First-principles data

* Mg2SSe (Pmmn), (100) surface, 9.4 Å film: r²SCAN electron affinity 3.43 eV